Within r²SCAN, MgPbGeSnSe4 [Imma, orthorhombic] (remark: doubtful: the cell and its end members may not have kept one structure) is found to have an energy of mixing from MgPb2SnSe4 and MgGe2SnSe4 in the Cmmm structure of 23.58 meV/atom.